Simulation summary

A Zn atom (bonded to 5 O; to 4 O without the defect; 2.41 Å from the defect) at interstitial H (charge -1; as a hydroxyl; nearest metals Zn at 2.4 Å, Ga at 2.5 Å, In at 2.5 Å, In at 2.8 Å and Ga at 3.2 Å) in amorphous InGaZnO4 of low density (5.53 g/cm³) was studied in HSE06 on r2SCAN geometries (remark: such values missed their lab check; a learned potential made the glass; metals trap two of the electrons, and in HSE06 such forms are almost never as stable as charge +1; includes a lasting rearrangement of the glass), where its ⁶⁷Zn NQCC (C_Q) equals -18.6 MHz.